[GGA-PBEsol] AsGa2InSb2 (P3m1, no. 156), substitutional Ge on the Ga site (GeGa) (site 2 of 4), 1 in 12 (remark: doubtful): ΔE_sub = 0.8 eV